First-principles data

At the r2SCAN-D4//ωB97X-D3(BJ) level, the gas-phase dissociative ionization e⁻ + Mg(EtCp)(NH2) → Mg(EtCp) + NH2⁺ + 2 e⁻ (remark: not checked against measurements) shows a thermochemical threshold at 0 K of 14.43 eV.

According to B3LYP-D4/C-PCM, the first transition state in the aqueous cleavage of the Si-O bond of SiF3-OH by H3PO4 (3 further explicit waters, etchant at 1 mol/L, associative path; at this point: Si-O forms) has an imaginary-mode frequency νi (magnitude) of 101 1/cm.

According to HSE, OH at the S site of a free-standing CdI2-type (1T) HfS₂ monolayer (remark: a charge is only barely stable; such values missed their lab check) has a transition level (1+/1-) above Ev of 1.99 eV, a transition level (1+/1-) below Ec of 0.19 eV and an ε(+1/-1) vs. vacuum of -5.06 eV.

At the one-shot HSE06 on r2SCAN+rVV10 orbitals and geometries level, a freestanding Hf₀.₅Zr₀.₅O₂ membrane with (100) faces and 6 cation layers, derived from the polar oIII polymorph (Pca2_1) (polar axis c, Hf and Zr in alternate planes, 1×2 cell, bare, doped with 1 N for O and 1 F for O per 51 Å² cell, dopants in the outermost cation layer at the face with the lower vacuum level before doping) (remark: not checked against measurements; the doped film is only metastable) shows a solution energy of N taking up HF and NH₃ and giving off H₂O of 0.990 eV per N.

At the rev-vdW-DF2 on r2SCAN+rVV10 geometries level, the reaction Ge-S + H2 → Ge-H + H-S of one molecule with one Ge-S bond in GeS₂ glass (one typical bond, r = 2.26 Å, θ(Ge–S–Ge) = 82°, nearest neighbors of attacked Ge: 4 S, of leaving S: 2 Ge) (remark: not checked against measurements; a learned potential made the glass) shows a relative energy ΔE of the reactant complex (free gas + empty glass = 0) of 0.23 eV.

At the PBEsol on HSE06 geometries level, the Be_Si defect in Si (charge -1, spin 1/2, about Cs symmetry, nucleus: Si with 4 Si at 2.36 to 2.37 Å, 3.91 Å from the atom with the most spin) (remark: probably depends on the cell's size) shows a Voronoi atomic spin population ρ of 0.019 electrons.

According to PBEsol ΔSCF on r2SCAN geometries, the (Cuᵢ + S_O) complex in baddeleyite-type HfO₂ (charge +1, on the O site with 3 Hf at 2.04 to 2.14 Å, atom: Hf with 6 O at 2.06 to 2.31 Å, 1 S at 2.43 Å and 1 Cu at 2.66 Å, 2.4 Å from the defect) (remark: such values missed their lab check, which had only other elements; the frozen core may make Hf's shifts 10 to 20% too large) has a Hf 4f core-level shift relative to the perfect crystal of -0.09 eV.

At the harmonic transition-state theory on r2SCAN+rVV10//rev-vdW-DF2 level, the elementary step Si₂H₆_ad → 2 SiH₃_ad on Mo(321) with a Br precoverage of 6.3 × 10¹⁴ atoms/cm² (surface cell area 1.11 nm²) (remark: the same calculation in rev-vdW-DF2 missed its lab check on clean surfaces' barriers; an adsorbed state may be short-lived; it may split as it lands; the barrier may be far too high, as the path may not begin at the reactant's lowest pose; the layer rearranges into a higher form than its reference, and a lower one may exist; only an estimate, as no saddle converged) shows a log10 of the forward rate constant in s⁻¹ at 200 °C of 2.9, a log10 of the forward rate constant in s⁻¹ at 300 °C of 4.8 and a log10 of the forward rate constant in s⁻¹ at 400 °C of 6.1.

At the ωB97M-V//r2SCAN+rVV10 level, the reaction O-H* + O-TaCl4* → (O)2TaCl3* + HCl (later ligand exchange; following O-H* + TaCl5 → O-TaCl4* + HCl; the grafted Ta is bonded to one O of the surface; one surface proton has also moved) on amorphous Ta₂O₅ with 4.7 OH/nm² (1.27 nm² surface cell) (remark: not checked against measurements; includes a rearrangement after desorption; may be largely strain; one patch of a glass that a learned potential made) shows a desorption energy of the volatile product of -0.02 eV.

At the binary-encounter-Bethe (BEB) theory on Hartree-Fock orbitals with an ωB97M-V threshold level, gaseous CH3I (name: iodomethane) (remark: this method missed its lab check) shows a total electron-impact ionization cross section at the peak of 8.67 Å².

According to rev-vdW-DF2, a single C_Al defect 5.7 Å beneath the Al-terminated NiAl(100) surface (carbon relaxes away from the ideal site) (remark: a host atom moved far off its site; metastable, as a structure with a displaced host atom lies lower) has a h_C above the clean-surface top atomic plane of -6.59 Å, a C displacement from the ideal lattice site of 0.86 Å, a nearest C–Ni separation of 1.82 Å, a nearest C–Al separation of 2.02 Å, a Bader charge on C of -1.05 e and a maximum host-atom displacement of 1.37 Å.

At the HSE level, Ta on Ba's site in rhombohedral BaTiO3 (R3m) (remark: this charge state isn't settled) shows a distance between Ta and its nearest neighbor O in the +3 charge state of 1.89 Å, a Ta off-site displacement, q = +3 of 1.00 Å, a distance between Ta and its nearest neighbor O in the +2 charge state of 1.89 Å and a Ta off-site displacement, q = +2 of 0.98 Å.

According to r²SCAN, an O atom (bonded to 2 In and 2 Ga at 1.91 to 2.39 Å) in amorphous In-Ga oxide (In:Ga = 1:2) (defect-free, quenched sample 3) (remark: such values missed their lab check; a learned potential made the glass) has a nuclear quadrupole coupling constant C_Q of ¹⁷O of 2.83 MHz and an electric field gradient asymmetry parameter of 0.08.

At the r2SCAN on r2SCAN+rVV10 geometries level, a surface O atom (bonded to H and 2 Ti; 1.0 Å below the adsorbate-free surface's top heavy atom) beside the adsorbed product of the step O-TiBr3* + H2O → O-TiBr2(OH)* + HBr (earlier: TiBr4 binds at O-H and loses Br as HBr) on hydroxylated anatase TiO2(001), with 4.7 terminal OH per nm² (coverage 0.78 per nm²) (remark: the real surface's full reconstruction is left out; the product may have lower forms) shows an atoms-in-molecules (AIM) charge on O in the ground state of -1.28 e and a Bader charge of O with the core hole (hole charge included) of -0.82 e.

At the r2SCAN on HSE06 geometries level, the (Fᵢ + Va_Ge) complex in Ge (at the measured lattice, charge 0, spin 1/2, about Cs symmetry, nucleus: Ge with 4 Ge at 2.44 to 2.46 Å, 4.03 Å from the atom with the most spin, mean of 2 alike) (remark: sensitive to the k-mesh; the isotropic part lacks core polarization) shows an a_iso(⁷³Ge) of -17.7 MHz and a uniaxial part (A∥ − A_iso)/2 of the Ge-73 hyperfine tensor of -1.81 MHz.

At the HSE06 on r2SCAN geometries level, an O atom (bonded to 3 In at 2.10 to 2.12 Å) in amorphous oxide of In and Ga in the atomic ratio 1:1 (undefected host, quenched structure no. 5) (remark: such values missed their lab check; a learned potential made the glass) shows a nuclear quadrupole coupling constant C_Q of ¹⁷O of 4.87 MHz.